Calculations on orthorhombic La₃Os (space group Pnma) (after r2SCAN structural relaxation, unit cell with c < a < b) with r2SCAN + Boltzmann transport with a constant mean free path (remark: this method missed its lab check; the bands' parts of the mean Hall coefficient nearly cancel, so unequal scattering could change even its sign) yield an ordinary weak-field Hall coefficient at 295 K (negative if electron-like) (field along a) of -6.10 ×10⁻¹⁰ m³/C, an ordinary weak-field Hall coefficient at 295 K (negative if electron-like) (field along b) of -5.64 ×10⁻¹⁰ m³/C, an ordinary weak-field Hall coefficient at 295 K (negative if electron-like) (field along c) of -5.18 ×10⁻¹⁰ m³/C and an ordinary weak-field Hall coefficient at 295 K (negative if electron-like) (averaged over directions) of -5.64 ×10⁻¹⁰ m³/C.
With PBEsol, we obtain for the Σ3 (11-1)/(-1-15)[1-10] asymmetric tilt grain boundary in rock-salt TiC (remark: not checked against measurements) a grain boundary energy of 2.214 J/m².
Calculations on the (112̄5) twin in WC-type MoP with PBEsol (remark: not checked against measurements; may not be converged) yield a work of separation of 3.19 J/m².
With HSE06-D3(BJ)//r2SCAN+rVV10, we obtain for the reaction AsH3(g) → AsH2* + H* (dissociative adsorption) at the two atoms of one dimer (bare Si and bare Si) on clean Si(001)-2×1 with a single Sn atom immediately beneath the site (periodic surface cell, 2.36 nm²) (remark: r2SCAN+rVV10 missed its lab check on barriers) a transition-state energy (relative to the separated reactants) of -0.50 eV and a reverse barrier of 2.04 eV.
With transition-state theory on optB88-vdW//r2SCAN+rVV10, we obtain for the reaction O-H* + RuO4 → O-RuO3(OH)* at a full inhibitor layer of butyl(dimethylamino)dimethylsilane (bound by SiMe2(nBu)(NMe2) + H* → SiC6H15* + C2H7N; 2.1 per nm²) on amorphous SiO2 with 4.1 OH per nm² (1.45 nm² cell, gas at 10 Pa) (remark: not checked against measurements; one patch of a glass that a learned potential made; the slab has a lower form; with estimated vibrations) a log10 of the rate constant of the reaction from the adsorbed state in s⁻¹ (250 °C) of -2.5.
Calculations on the dissociative attachment process e + RuF₃(OH) → F + RuF₂(OH)⁻ in the gas phase with PBE0-D3(BJ)//ωB97X-D3(BJ) (remark: not checked against measurements; a ground state's spin is unsure) yield a thermochemical threshold energy at 0 K of 1.24 eV.
With rev-vdW-DF2//r2SCAN+rVV10, we obtain for the reaction O-[C5H13O2Si]* + MoCl5 → O-MoCl4* + [C5H13O2Si]Cl* at a full inhibitor layer of trimethoxy(propyl)silane (bound by Si(nPr)(OMe)3 + H* → SiC5H13O2* + CH4O; 2.0 per nm²), less one molecule per cell, on amorphous TiO₂ with 4.1 OH/nm² (simulation cell cross-section 1.46 nm²) (remark: not checked against measurements; one patch of a glass that a learned potential made) a reaction energy (from the separated reactants to the adsorbed products) of -1.06 eV.
With HSE06 + Boltzmann transport with a constant relaxation time, we obtain for LaPdSn2 (space group Cmcm) (r2SCAN structure, axes a < c < b) (remark: the same calculation in r2SCAN missed its lab check on Hall coefficients for a constant mean free path; a component's sign depends on the scattering that is assumed; so anisotropic that a polycrystal's value can lie far from the mean) an ordinary weak-field Hall coefficient at 295 K (negative if electron-like) (field along a) of 7.63 ×10⁻¹⁰ m³/C, an ordinary weak-field Hall coefficient at 295 K (negative if electron-like) (field along b) of 0.041 ×10⁻¹⁰ m³/C, an ordinary weak-field Hall coefficient at 295 K (negative if electron-like) (field along c) of 0.532 ×10⁻¹⁰ m³/C and an ordinary weak-field Hall coefficient at 295 K (negative if electron-like) (averaged over directions) of 2.74 ×10⁻¹⁰ m³/C.
With optB88-vdW//rev-vdW-DF2, we obtain for the step SiIN(C(CH₃)(NCH(CH₃)₂))(CH(CH₃)₂)(ad) → MeC(NiPr)2(ad) + SiI(ad) at the Ni-terminated (100) face of δ-phase Ni₂Si (axis convention b < a < c) (iPr-amd: N,N'-diisopropylacetamidinate) (remark: not checked against measurements; a bond is so stretched that an adsorbate may be little more than its pieces) a reaction energy (each species adsorbed separately) of 0.05 eV.
With transition-state theory on optB88-vdW//r2SCAN+rVV10, we obtain for the reaction [C5H4N]* + Hf(NMe2)4 → NMe2* + [C5H4N]Hf(NMe2)3* (Hf(NMe2)4 = tetrakis(dimethylamido)hafnium) at a full inhibitor layer of pyridine (bound by pyridine → C5H4N* + H*; 3.8 per nm²) on bare C54 TiSi₂(001) surface (1.57 nm² supercell, gas pressure 10 Pa) (remark: not checked against measurements; from a constrained structure, not a true saddle; the final products' energy is unknown; the slab has a lower form; with estimated vibrations) a log10 of the net rate per site in s⁻¹, ignoring competing reactions (150 °C) of -38.9, a log10 of the net rate per site in s⁻¹, ignoring competing reactions (250 °C) of -32.8 and a log10 of the net rate per site in s⁻¹, ignoring competing reactions (350 °C) of -28.7.
With HSE06, we obtain for Al replacing In neighboring N replacing O in bixbyite indium sesquioxide (most stable geometry for each charge state) (remark: not checked against measurements) a change in formation energy at a hydrostatic volume change of -1.5% (charge +1, Fermi level at the valence band top) of -143 meV, a change in formation energy at -2% biaxial strain in the (001) plane in the most favourable orientation (charge +1, Fermi level at the valence band top) of -322 meV, a change in formation energy at -1% strain under uniaxial stress along [110] in the most favourable orientation (charge +1, Fermi level at the valence band top) of -93 meV and a change in formation energy at +1% strain under uniaxial stress along [110] in the most favourable orientation (charge +1, Fermi level at the valence band top) of -7 meV.
Calculations on CH₃NH₂(a) → CH₃(a) + NH₂(a) on the molybdenum (111) surface with rev-vdW-DF2 (remark: not checked against measurements) yield a reaction energy (each species adsorbed separately) of -0.98 eV.
With r2SCAN+rVV10, we obtain for the reaction [C5H7O2]* + TiCl4 → Cl* + [C5H7O2]TiCl3 at a full inhibitor layer of acetylacetone (enol) (bound by Hacac + NH2* → C5H7O2* + NH3; 3.4 per nm²) on a-Si₃N₄ slab terminated by NH₂ (4.3 nm⁻²) and NH (4.3 nm⁻²) (simulation cell cross-section 1.16 nm²) (remark: not checked against measurements; a higher saddle may lie on the way; its edge-sharing tetrahedra may be unusually reactive; one patch of a glass that a learned potential made; the slab has a lower form) a transition-state energy (relative to the separated reactants) of 2.43 eV and an activation barrier (from the adsorbed state) of 3.51 eV.
Calculations on A15 trimolybdenum silicide (monocrystalline, zero surface specularity, mean over crystallographic orientations) with r2SCAN + a Boltzmann size-effect model (remark: not checked against measurements; its bulk resistivity comes from a calculation that missed its lab check) yield a square-wire resistivity at 295 K (5 nm wide) of 31.4 μΩ cm, a square-wire resistivity at 295 K (10 nm wide) of 21.9 μΩ cm, a square-wire resistivity at 295 K (20 nm wide) of 17.2 μΩ cm and a square-wire resistivity at 295 K (50 nm wide) of 14.6 μΩ cm.
Calculations on chlorine incorporated in place of oxygen in an amorphous oxide of In, Ga and Zn in the atomic ratio 3:2:1 (O site originally coordinated by Zn (2.01 Å) and two In (2.04 and 2.10 Å)) with r2SCAN (remark: a learned potential made the glass; not checked against measurements; one site in one model; the ion has left its site, so it's more like an interstitial near a neutral vacancy; in a larger cell the conduction band may take its electrons) yield a transition level below conduction band (+1/-1) of -0.80 eV.
With r2SCAN, we obtain for a Ga atom (bonded to 4 O; 3.27 Å from the defect) at an O vacancy (charge +2; the missing O was bonded to 3 Ga; nearest metals Ga at 2.2 Å, Ga at 2.2 Å, Ga at 2.8 Å, Ga at 3.3 Å and Zn at 3.4 Å) in amorphous Ga-Zn oxide (Ga:Zn = 2:1) (remark: not checked against measurements; a learned potential made the glass; includes a lasting rearrangement of the glass; without the cell's charged background, about 0.2 eV higher per unit of positive charge; with the core hole its sign may differ) an initial-state Ga 1s binding-energy shift (relative to its element's mean in the defect-free film) of 0.27 eV and an initial-state Ga 1s binding-energy shift (relative to the same atom without the defect) of 0.11 eV.
With r2SCAN-D4//ωB97X-D3(BJ), we obtain for the gas-phase ion-pair formation e⁻ + ZnMe(nBu) → Zn(nBu)⁺ + CH3⁻ + e⁻ (remark: not checked against measurements) a thermochemical threshold energy at 0 K of 9.83 eV.
Calculations on randomly distributed Ni vacancies in cubic nickel disilicide (NiSi₂) (space group Fm3̄m) (9% of Ni sites, equivalent to 2.9 per 100 total lattice sites) with r2SCAN on PBEsol geometries yield a rough share of the projected density of states at the Fermi level (on Ni) of 63 % and a rough share of the projected density of states at the Fermi level (on Si) of 37 %.
Calculations on the etch step (*NH)(*O)SiF2 + H2O(g) → (*NH)SiF2(OH) + *OH (H2O breaking the Si-O back bond; once the site has reacted with 1 HF) on amorphous Si2N2O with 1.7 NH2, 3.4 OH and 3.4 NH per nm² (at the Si that starts bonded to F at 1.58, F at 1.60, O at 1.62 and N at 1.68 Å, whose 1.62 Å bond breaks, 1.18 nm² cell) with transition-state theory on r2SCAN+rVV10 (remark: this method missed its lab check on barriers; a higher saddle may lie on the way; its edge-sharing tetrahedra may be unusually reactive; one patch of a glass that a learned potential made; one site of one small amorphous model; the surface is metastable, as it has a lower form) yield a log10 of the rate of crossing the barrier in s⁻¹ (from the gas at 1 Torr, per free site, 25 °C) of -15.9, a log10 of the rate of crossing the barrier in s⁻¹ (from the gas at 1 Torr, per free site, 250 °C) of -8.4, a log10 of the rate of crossing the barrier in s⁻¹ (from the gas at 1 Torr, per free site, 600 °C) of -4.4, a log10 of the rate constant of crossing the barrier in s⁻¹ (from the adsorbed state, 25 °C) of -13.1, a log10 of the rate constant of crossing the barrier in s⁻¹ (from the adsorbed state, 250 °C) of -2.4 and a log10 of the rate constant of crossing the barrier in s⁻¹ (from the adsorbed state, 600 °C) of 3.3.
With DD-RSH-CAM, we obtain for Ru replacing Ta in orthorhombic tritantalum pentanitride (8f position, CN = 6 (N), average neighbour distance 2.09 Å) a distance from the Ru atom to its nearest neighbour, N (charge +3) of 1.94 Å, a displacement of the Ru atom from the lattice site (charge +3) of 0.13 Å, a distance from the Ru atom to its nearest neighbour, N (charge 0) of 1.92 Å, a displacement of the Ru atom from the lattice site (charge 0) of 0.04 Å, a distance from the Ru atom to its nearest neighbour, N (charge -1) of 1.99 Å and a displacement of the Ru atom from the lattice site (charge -1) of 0.08 Å.
With HSE06 on r2SCAN geometries, we obtain for a Ga atom (bonded to 4 O; 3.49 Å from the defect) at an O vacancy (charge +2; the missing O was bonded to 3 In; nearest metals In at 2.2 Å, In at 2.3 Å, In at 2.4 Å, Zn at 2.8 Å and Ga at 3.4 Å) in a-InGaZnO₄ (cooling rate 3 K/ps) (remark: such values missed their lab check; a learned potential made the glass; includes a lasting rearrangement of the glass; the sign means little, as η is near 1) a quadrupole coupling C_Q of ⁷¹Ga of -11.5 MHz.
Calculations on Cr replacing Ga in β-gallia (space group C2/m) (uncharged, at the octahedral gallium position, 3 unpaired e⁻, 1×10²⁰ defects per cm³) with r2SCAN + T-matrix and Boltzmann transport (remark: this method missed its lab check; leaves out scattering by the defect's spin or reorientation; the longest shear waves are probably too slow) yield a mean phonon-defect scattering rate from the mass change alone (1 THz) of 0.0051 ns⁻¹.
Calculations on the reaction Si-O + H2O → Si-OH + H-O of one molecule with one Si-O bond in amorphous SiOCN with 11% H (modelled as Si40O40N18C10H14) (at one 1.68 Å bond picked for a low transition state, with the attacked Si bonded to 2 O and 2 C, and the leaving O to 2 Si at an angle of 133° to the bond) with PBE0-D3(BJ) on r2SCAN+rVV10 geometries (remark: the same calculation in r2SCAN+rVV10 missed its lab check on reaction energies; the glass is a bond-switching model; the attacked bond doesn't fully break) yield a reaction energy (from the free gas and the empty glass, negative if favourable) of 0.28 eV.
With LAK + Boltzmann transport with a constant mean free path, we obtain for cubic Li₂AgSn (space group Fm3̄m) (r2SCAN-optimized geometry) (remark: the same calculation in r2SCAN missed its lab check; the lattice has imaginary phonons at 295 K in one or more functionals) an apparent carrier density from the size of the mean Hall coefficient at 295 K of 6.48 ×10²² cm⁻³ and a Hall mobility at 295 K per nm of mean free path of 0.882 cm²/(V s).
Calculations on an excess nitrogen atom in a-W₂N (average over simulation cells, zero-point energy not included) with r2SCAN (remark: not checked against measurements; the glass itself settled at a site, which makes this unsure; a learned potential made the glass) yield a solution energy at the most stable site (per atom, from N2 gas) of -1.40 eV.
Calculations on a stack of two identically oriented MoSi₂N₄ monolayers in the AbBcBbA BcCaCcB arrangement (stacking written from the bottom layer up, anion sites capitalized, field-effect doping with two symmetric gates, 300 K electronic temperature, no relaxation upon doping, top vacuum referenced to bottom vacuum, both extrapolated to the midpoint between the two surface atomic planes) with LDA (remark: the same calculation in r2SCAN+rVV10 missed its lab check) yield an electrostatic potential step with 3×10¹³ holes per cm² of 15.0 mV, an electrostatic potential step with 1×10¹³ holes per cm² of 42.7 mV, an electrostatic potential step with 0.3×10¹³ holes per cm² of 91.9 mV, an electrostatic potential step with no carriers of 135.8 mV, an electrostatic potential step with 0.3×10¹³ electrons per cm² of 82.3 mV and an electrostatic potential step with 1×10¹³ electrons per cm² of 38.2 mV.
Calculations on the gas-phase reaction Sn(tBu)(NMe2)3 → Sn(tBu)(NMe2)2 + NMe2 with PBE0-D3(BJ) yield a Sn-N distance to the leaving ligand in the reactant of 2.035 Å, a total Wiberg-Mayer bond order to the leaving ligand of 0.77, a relaxed force constant of the bond that breaks of 243 N/m, a Bader charge on the leaving ligand in the reactant of -0.56 e and an electronic dissociation energy to unrelaxed fragments of 253 kJ/mol.
Calculations on orthorhombic Ru₅Si₃ (space group Pbam) with RPBE//rev-vdW-DF2 yield an energy of formation of -0.42 eV per atom.
With optB88-vdW//r2SCAN+rVV10, we obtain for the reaction Ru(tmm)(CO)3 → Ru(tmm)(CO)2* + CO (Ru(tmm)(CO)3 = tricarbonyl(trimethylenemethane)ruthenium) at a full inhibitor layer of butanethiol (bound by BuSH + OH* → C4H9S* + H2O; 3.0 per nm²) on hydroxylated m-ZrO₂(1̄11) surface (4.5 bridging OH/nm²) (simulation cell cross-section 1.33 nm²) (remark: not checked against measurements; an unconfirmed saddle) a transition-state energy (relative to the separated reactants) of 0.88 eV, an activation barrier (from the adsorbed state) of 1.83 eV and a shift of the transition-state energy by the inhibitor (inhibited less uninhibited surface, each at its best site) of 0.25 eV.
With a mean-field microkinetic model on rev-vdW-DF2 (worse than guessing on published processes), we obtain for thermal ALD of Ru on Ru(10-11) from RuO4, then HCOOH (doses: 10 Pa for 2 s then 100 Pa for 10 s, with 5 s purges) (remark: this model missed its lab check; self-limited growth; the precursor alone deposits more if its residues can form a compound) a net Ru growth per cycle (400 °C) of 3.2 atoms/nm².
Calculations on one impact of a neutral 8 eV He atom on clean (100)-oriented tungsten surface (normally incident, aimed 0.81 Å from a top-layer W atom and 1.67 Å from one 1.5 Å deep, substrate temperature 0 K, depths relative to the highest substrate atom, negative above it) with r2SCAN molecular dynamics (remark: one trajectory, not a mean) yield a gain in potential energy (at 19.3 fs) of 1.68 eV, a gain in potential energy (at 23.1 fs) of 1.54 eV, a gain in potential energy (at 30.5 fs) of 0.96 eV, a gain in potential energy (at 37.5 fs) of 0.35 eV, a gain in potential energy (at 44.3 fs) of 0.23 eV and a gain in potential energy (at 51.1 fs) of 0.22 eV.
With PBE0-D3(BJ)//ωB97X-D3(BJ), we obtain for gaseous Cu(CNMe) (name: (methyl isocyanide)copper) (remark: not checked against measurements) a vertical ionization energy of 5.53 eV, an adiabatic ionization energy of 5.51 eV, an adiabatic electron affinity (the anion is in loosely held pieces) of 0.81 eV and an anion vertical detachment energy (the anion is in loosely held pieces) of 1.53 eV.